a model fitted to full electron-phonon transport (PBEsol, on bands fitted to HSE06's) predicts that Al5As3Se2S (Pmm2, No. 25) (carriers: both) has an optimal orientation-averaged n-type S²σ from a model fitted to full e-ph matrix elements of 12 μW/(cm K²).
a model fitted to full electron-phonon transport (PBEsol, on bands fitted to HSE06's, with spin-orbit coupling) gives Ag2Ga2SeS3 (C2, No. 5) an optimal orientation-averaged n-type S²σ from a model fitted to full e-ph matrix elements of 5.9 μW/(cm K²).
a model fitted to full electron-phonon transport (PBEsol, on bands fitted to HSE06's) gives mercury beryllium selenide (HgBeSe2) (I-42d, No. 122) an optimal orientation-averaged n-type S²σ from a model fitted to full e-ph matrix elements of 5.4 μW/(cm K²).
a model fitted to full electron-phonon transport (PBEsol, on bands fitted to HSE06's) gives cesium zinc phosphide (CsZnP) (P6_3/mmc, No. 194) an optimal orientation-averaged n-type S²σ from a model fitted to full e-ph matrix elements of 14 μW/(cm K²).
a model fitted to full electron-phonon transport (PBEsol, on bands fitted to HSE06's, with spin-orbit coupling) predicts that MoSe2 (R3m) (remark: not converged) has an optimal orientation-averaged n-type S²σ from a model fitted to full e-ph matrix elements of 43 μW/(cm K²).
a model fitted to full electron-phonon transport (PBEsol, on bands fitted to HSE06's, with spin-orbit coupling) gives AgCuAl2Te4 (I-4) an optimal orientation-averaged n-type S²σ from a model fitted to full e-ph matrix elements of 12 μW/(cm K²).
a model fitted to full electron-phonon transport (PBEsol, on bands fitted to HSE06's) gives chalcopyrite silver aluminum selenide an optimal orientation-averaged n-type S²σ from a model fitted to full e-ph matrix elements of 6.3 μW/(cm K²).
a model fitted to full electron-phonon transport (PBEsol, on bands fitted to HSE06's) gives sodium tetrachloroindate (NaInCl4) (P2/c, No. 13) (carriers: electrons) an optimal orientation-averaged n-type S²σ from a model fitted to full e-ph matrix elements of 1.3 μW/(cm K²).
a model fitted to full electron-phonon transport (PBEsol, on bands fitted to HSE06's) predicts that BaSn3O4 (P-62c) has an optimal orientation-averaged n-type S²σ from a model fitted to full e-ph matrix elements of 2.6 μW/(cm K²).
a model fitted to full electron-phonon transport (PBEsol, on bands fitted to HSE06's) predicts that TbHBr2 (P6_3/mmc, No. 194) has an optimal orientation-averaged n-type S²σ from a model fitted to full e-ph matrix elements of 8.3 μW/(cm K²).
a model fitted to full electron-phonon transport (PBEsol, on bands fitted to HSE06's, with spin-orbit coupling) gives chalcopyrite-type NaPN2 an optimal orientation-averaged n-type S²σ from a model fitted to full e-ph matrix elements of 5.2 μW/(cm K²).
a model fitted to full electron-phonon transport (PBEsol, on bands fitted to HSE06's, with spin-orbit coupling) gives cobalt antimony sulfide (CoSbS) (P2_13, No. 198) (remark: not converged) an optimal orientation-averaged n-type S²σ from a model fitted to full e-ph matrix elements of 30 μW/(cm K²).
a model fitted to full electron-phonon transport (PBEsol, on bands fitted to HSE06's) gives sodium niobium sulfide (NaNbS2) (P6_3/mmc, No. 194) an optimal orientation-averaged n-type S²σ from a model fitted to full e-ph matrix elements of 38 μW/(cm K²).
a model fitted to full electron-phonon transport (PBEsol, on bands fitted to HSE06's) gives AlGeO3 (P-31m, No. 162) an optimal orientation-averaged n-type S²σ from a model fitted to full e-ph matrix elements of 5.0 μW/(cm K²).
a model fitted to full electron-phonon transport (PBEsol, on bands fitted to HSE06's) gives β-gallium nitride (carriers: electrons) an optimal orientation-averaged n-type S²σ from a model fitted to full e-ph matrix elements of 24 μW/(cm K²).
a model fitted to full electron-phonon transport (PBEsol, on bands fitted to HSE06's) predicts that zinc metagermanate ilmenite has an optimal orientation-averaged n-type S²σ from a model fitted to full e-ph matrix elements of 4.0 μW/(cm K²).